Simulation summary

## Th2Pd(101) surface [I4/mcm, #140]
GGA-PBE results
E_vac − EF: 3.2 eV

## LuOAt [C2/m, #12]
HSE06+D3 results
theoretical smallest direct gap: 3.32 eV
volumetric mass density: 9.00 g cm⁻³
E_hull (compound itself excluded from the hull): 12 meV per atom

## AcPaO4(01-12) surface [R-3m, #166]
r2SCAN+rVV10 results
VBM depth below vacuum: 5.8 eV

## Se–Ga in 8 µm of silicon, doped to 2e14 cm⁻³
drift-diffusion with capture rates from HSE06-corrected PBE levels and PBE couplings results
log10 of the dark current density: -19.4 A/cm²

## CHA-type SiO2 with 10 CF2 bridges
r2SCAN-D4 results
−ΔE_ads(H2O): 48.9 kJ/mol
density (calc.): 1.96 g cm⁻³

## SrIr2Ge2 [I4/mmm]
r2SCAN+rVV10 results
volume: 19 A^3/atom

## Rb3MoO4(OH) [C2, #5]
r2SCAN meta-GGA results
volume: 19 A^3/atom

## niobium dioxide bromide (NbO2Br) [P2_1/m, #11]
G0W0@r2SCAN results
theoretical Eg^G₀W₀: 3.40 eV